Calculated properties

| Compound | Space group | System | Method | Remark | Result |
|---|---|---|---|---|---|
| added sulfur atom in amorphous Ti₃₇Al₂₇C₃₆ | - | ground-state site, average across supercells | r²SCAN | a most stable site has a host atom moved to another place, and a lower one may have been missed; a learned potential made the glass | distance from S to the nearest host atom 2.34 Å; coordination number of S 6.3 |
| amorphous In-Ga-Zn oxide (In:Ga:Zn = 4:1:1) | - | O atom (bonded to 2 In and 1 Zn; 3.34 Å from the defect) at an O vacancy (charge +2; the missing O was bonded to 2 In and 1 Zn; nearest metals In at 2.3 Å, Zn at 2.4 Å, In at 2.6 Å, Zn at 2.9 Å and In at 3.1 Å) | HSE06 on r2SCAN geometries | such values missed their lab check; a learned potential made the glass | quadrupole coupling C_Q of ¹⁷O 6.26 MHz |
| superlattice of alternating (001) layers of perovskite SrTiO₃ and SrHfO₃ | - | 2 and 2 cation planes in turn, stress-free, space group Pmc21, pseudocubic axes a ≤ b, single domain at 0 K and fixed strain | r2SCAN+rVV10 with PBEsol's Born charges and ε∞ | this method missed its lab check; the cell is polar, so this may be a frozen ferroelectric's response; omits the quantum motion that keeps real SrTiO3 non-polar | mean static permittivity 37.1; static permittivity normal to the layers 42.3; static permittivity along a 34.5; static permittivity along b 34.5; static permittivity along c 42.3 |
| bare Ti(0001) | - | ordered monolayer of the amine C10H6F17N (R-NH2 → RNH2*, R = 1H,1H,2H,2H-perfluorodecyl), 3.37 molecules per nm², 1 per cell | rev-vdW-DF2 | this kind of calculation missed its lab check; r2SCAN+rVV10's magnetism here may be an artefact; without spin, though the layer may be magnetic | monolayer thickness (from the uncoated surface's top atom to the molecules', not counting H) 14.3 Å |
| β-Si3N4(0001) with 6.0 NH2 and 6.0 NH per nm² | - | band of the antisymmetric N-H stretch of weakly hydrogen-bonded NH2 bonded to Si (2 modes per cell) at the reacting site after the step N-H* + HfBr4 → N-HfBr3* + HBr, 1.5 nm² cell | r2SCAN+rVV10 | the product may have lower forms | mean length of the stretching bonds 1.012 Å; Cartesian force constant between the bond's two atoms (along the bond) 41.5 eV/Å²; hydrogen-bond length from H to Br 2.73 Å |
| C_Si–H complex near the Si(001)/HfO₂ interface | - | 3.2 Å deep in Si, interface 1, top HfO₂/Si(001) interface | r²SCAN | one site in one model; the passivant doesn't stay bonded at the defect; its depth differs with its charge; not checked against measurements | binding energy (positive if bound) relative to interstitial H 7.9 Å into the Si (Fermi level at the VBM of Si) 1.84 eV; binding energy (positive if bound) relative to interstitial H 7.9 Å into the Si (Fermi level at mid-gap of Si) 1.84 eV; binding energy (positive if bound) relative to interstitial H 7.9 Å into the Si (Fermi level at the CBM of Si) 1.46 eV |
| ordered Hf₀.₅Zr₀.₅O₂ | No. 7 | Al_Hf-Ga_Hf pair, polar orthorhombic phase, Hf and Zr in alternate (001) planes, charge -1, spin 1/2, about C1 symmetry, nucleus: Zr with 7 O at 2.02 to 2.31 Å, 2.22 Å from the atom with the most spin | PBEsol on HSE06 geometries | this charge is never the stable one; the sign means little, as η is near 1 | quadrupole coupling eQVzz/h of ⁹¹Zr -31.1 MHz |
| pristine (111) facet of Ir | - | ordered monolayer of the phosphonic acid C11H26NO3P (R-PO(OH)2 → RPO3H* + ½ H2, R = 11-aminoundecyl), 3.93 molecules/nm², 1 per cell | rev-vdW-DF2 | not checked against measurements | work function of the uncoated surface 5.78 eV |
| SiHCl2 adsorbed on Si-terminated tetragonal MoSi2(112) precovered with 3.6 (Cp) per nm² | - | slab area 1.65 × 10⁻¹⁴ cm² per cell | rev-vdW-DF2 | this method missed its lab check on clean surfaces; the layer rearranges into a higher form than its reference, and a lower one may exist; the search may have missed a lower arrangement of the layer | formation energy (against HCl(g), SiH4(g) and H2(g)) -1.55 eV |
| AlHBr₂ adsorbed on Al-terminated D023-ZrAl₃(110) | - | - | RPBE//rev-vdW-DF2 | the same calculation in rev-vdW-DF2 missed its lab check | adsorption energy (negative if bound) -1.63 eV; formation energy (against Al(s), HBr(g) and H2(g)) -3.26 eV |
| layer of N atoms adsorbed on the Ru(101̄0) surface | - | 10.1 N atoms per nm² | BEEF-vdW on rescaled rev-vdW-DF2 geometries | the same calculation in rev-vdW-DF2 missed its lab check on pure metals; metastable, as a structure with two adatoms bonded lies lower | mean adsorption energy per N atom (N taken from gaseous NH3 minus 3/2 H2, negative if exothermic) 0.63 eV |
| ordered Mg₀.₁₂₅Zn₀.₈₇₅Se | No. 216 | Sn_Zn, ordered-alloy cell, site 4b, Se coordination number 4, mean interatomic distance to these Se atoms 2.47 Å | HSE | - | emission width at 300 K (electron capture at charge +2) 0.39 eV |